Calculated properties

Q: What does r2SCAN give for a C-site vacancy next to Al incorporated on the Si sublattice in 4H-carborundum (space group P63mc, No. 186) (charge-state-specific ground-state geometry) (remark: not checked against measurements)?
A: The min eig(P_ij), elastic dipole tensor, q = +1, E_F − E_VBM = 0 (positive for expansion) is -1.0 eV, the intermediate principal value of the elastic dipole tensor (positive = expansive) for charge state +1, Fermi level at the VBM is 5.2 eV and the largest principal value of the elastic dipole tensor in charge state +1 with the Fermi level at the VBM (positive for lattice expansion) is 5.2 eV.

Task: estimate the r²SCAN ΔSCF on r²SCAN+rVV10 geometries result for a Ti atom (bonded to 4 F, and to 2 O of the surface) of intact adsorbed TiF4 on (0001)-oriented crystalline SiO2 (α-quartz) with 9.7 geminal surface hydroxyls per nm² (surface coverage 0.70 nm⁻²) (remark: its lab check passed, but had no case like this; its calibration, in a metal, may not carry over; less sure, as electrons probably drifted into a level that the hole pulls down; less sure for a transition metal in a compound).
Answer: Ti 2p3/2 binding energy (referenced to the vacuum level of the adsorbate-free surface, calibrated to one measured line) 465.22 eV

Task: estimate the r2SCAN result for the recoil ejection of SiF2 from the surface of Si0.5Ge0.5(100)-(2×1) with one H per dimer atom and 4.9 F per nm² substituted for H (SiF2 with 2 Si-Si bonds to the surface given a translational kick straight out along the normal, its Si starting 3.01 Å under the highest atom, in a 1.22 nm² cell at 0 K) (remark: Bader's method divides the host's own bonds unreliably).
Answer: Bader charge on the kicked Si atom before the kick 1.41 e and mean Bader charge on the bonded Si neighbors before the kick 0.21 e

Q: What does r2SCAN give for a P-site vacancy next to N incorporated on the P sublattice in 3C-gallium monophosphide (charge -1, C1 symmetry, local vibrational mode: the highest of 3)?
A: The change in harmonic vibrational frequency on ¹⁵N labelling of the ¹⁴N atom of the defect is -15.6 cm^-1.

Task: estimate the ωB97X-D3(BJ) result for the transition state of the gas-phase abstraction W((CH3)3CN)2(N(CH3)2)2 + CH3 → W(CH3C(CH2)(CH3)N)((CH3)3CN)(N(CH3)2)2 + CH4 (on the doublet surface).
Answer: r_C–H (breaking bond) 1.34 angstrom, breaking-bond C-H MBO 0.51, length of the forming C–H bond 1.36 angstrom and Mayer bond order (MBO) of the C–H bond being formed 0.55

Task: estimate the r²SCAN+rVV10 result for the etch step F2(g) → 2 F (together on the site's own Ge), with the surface's Ge-Ge (the named bond) and Ge-F parted, and Ge-F formed (the first reaction of F2 near the Ge-Ge back bond of (*Ge)(*GeH)2GeF) on Ge(110), with one H on each top Ge atom (1.36 nm² cell).
Answer: ZPE correction to the reactant adsorption energy -0.01 eV and ZPE correction to ΔE_rxn (product relative to separated reactants) 0.05 eV

Q: What does r²SCAN with HSE06 band edges give for Pd on Te's site in α-TeO2 (space group P41212) (in the growth that favours it most, with chemical potentials relative to the elements of -0.08 eV for Pd and -0.97 eV for Te) (remark: not checked against measurements)?
A: The charge-state +4 formation energy (E_F at the VB maximum) is 0.42 eV, the charge-state +3 formation energy (E_F at the VB maximum) is 0.88 eV, the charge-state +1 formation energy (E_F at the VB maximum) is 2.23 eV, the charge-state 0 formation energy (E_F at the VB maximum) is 3.04 eV, the charge-state -1 formation energy (E_F at the VB maximum) is 4.14 eV and the charge-state -2 formation energy (E_F at the VB maximum) is 5.74 eV.

Q: What does rev-vdW-DF2 give for solid Ti(C12H23P)2Cl4 (C12H23P has SMILES C1CCC(PC2CCCCC2)CC1) (molecular crystal, space group P21/c, 2 formula units per primitive cell) (remark: this method missed its lab check on differences between like compounds)?
A: The ΔZPVE (solid → vapor) is -2.6 kJ mol⁻¹.

Q: What does harmonic transition-state theory on RPBE//rev-vdW-DF2 give for the reaction MoO2Br2* → MoOBr2* + O* on Mo(110) precovered with 10.7 Si per nm² (1.12 nm² cell) (remark: may be too fast, as any rise to the separated fragments isn't counted)?
A: The log10 of the reaction probability per incident gas molecule at 300 °C is -9.3.

Q: What does DD-r²SCAN give for Se incorporated on the O sublattice in beta-gallia (O site surrounded by 4 Ga atoms averaging 2.01 Å away, m_tot(q = +4) = 0 μB, m_tot(q = +3) = 1 μB, q = +3 not in its ground-state configuration) (remark: it has rearranged away from the named sites; one charge is never the lowest (negative U); an unsure charge correction)?
A: The (4+/3+) transition level above the valence band is 2.93 eV and the (4+/3+) transition level below the conduction band is 2.61 eV.

Q: What does HSE06 give for Sc on Si's site in Si2N2O (space group Cmc21) (in its lowest form at each charge) (remark: not checked against measurements)?
A: The relaxation volume in charge state +1 with the Fermi level at the valence band maximum is 10.0 Å3 and the Ω_rel for q = +1 with E_F at the conduction-band minimum is 19.3 Å3.

Task: estimate the LAK on r²SCAN geometries result for a Zn atom (bonded to 4 O; 3.86 Å from the defect) at an O vacancy holding two H (charge 0; as two H on metals; the missing O was bonded to 3 Ga; nearest metals Ga at 1.9 Å, Ga at 2.1 Å, Ga at 2.6 Å, Ga at 3.0 Å and Ga at 3.4 Å) in amorphous Ga-Zn-O with Ga:Zn = 5:1 (remark: such values missed their lab check; a learned potential made the glass; the sign means little, as η is near 1).
Answer: ⁶⁷Zn quadrupole coupling C_Q (eQV_zz/h) -20.8 MHz